r2SCAN+rVV10 predicts that melt-quenched amorphous (Al2O3)0.484(SiO2)0.413(Ta2O5)0.103 (remark: a learned potential made the glass) has a volumetric mass density of 3.800 g/cm3, a Young's modulus of elasticity of 123 GPa, an average cation CN of 4.63, an average bond distance of 1.802 Å and a formation energy relative to the pure elements of -3.10 eV atom⁻¹. r2SCAN+rVV10 predicts that amorphous Al51Lu41Zr8 oxynitride with 50% N (remark: a learned potential made the glass) has a volumetric mass density of 6.307 g/cm3, a Young's modulus of elasticity of 145 GPa, an average cation CN of 4.78, an average bond distance of 2.076 Å and a formation energy relative to the pure elements of -2.43 eV atom⁻¹. r2SCAN+rVV10 gives amorphous Hf58La21Si21 oxide (remark: a learned potential made the glass) a volumetric mass density of 7.417 g/cm3, a Young's modulus of elasticity of 123 GPa, an average cation CN of 6.13, an average bond distance of 2.158 Å and a formation energy relative to the pure elements of -3.60 eV atom⁻¹. r2SCAN+rVV10 predicts that amorphous Si64Al28Ba8 oxynitride with 35% N (remark: a learned potential made the glass) has a volumetric mass density of 3.035 g/cm3, a Young's modulus of elasticity of 114 GPa, an average cation CN of 4.35, an average bond distance of 1.892 Å and a formation energy relative to the pure elements of -2.34 eV atom⁻¹. r2SCAN+rVV10 predicts that melt-quenched amorphous Ge21Te11Se68 (at.%) (remark: a learned potential made the glass) has a volumetric mass density of 4.394 g/cm3, a Young's modulus of elasticity of 14.7 GPa, a ⟨CN⟩ of 2.43, an average bond distance of 2.415 Å and a formation energy relative to the pure elements of -0.103 eV atom⁻¹. r2SCAN+rVV10 gives melt-quenched amorphous (ZnO)0.857(In2O3)0.143 (remark: a learned potential made the glass) a volumetric mass density of 5.979 g/cm3, a Young's modulus of elasticity of 98.7 GPa, an average cation CN of 4.45, an average bond distance of 2.035 Å and a formation energy relative to the pure elements of -1.60 eV atom⁻¹. r2SCAN+rVV10 gives melt-quenched amorphous (TiO2)0.553(HfO2)0.383(Al2O3)0.064 (remark: a learned potential made the glass) a volumetric mass density of 5.975 g/cm3, a Young's modulus of elasticity of 134 GPa, an average cation CN of 5.82, an average bond distance of 1.997 Å and a formation energy relative to the pure elements of -3.44 eV atom⁻¹. r2SCAN+rVV10 gives melt-quenched amorphous Ge8Sb49Se17S26 (at.%) (remark: a learned potential made the glass) a volumetric mass density of 4.885 g/cm3, a Young's modulus of elasticity of 23.5 GPa, a ⟨CN⟩ of 2.72, an average bond distance of 2.625 Å and a formation energy relative to the pure elements of -0.0964 eV atom⁻¹.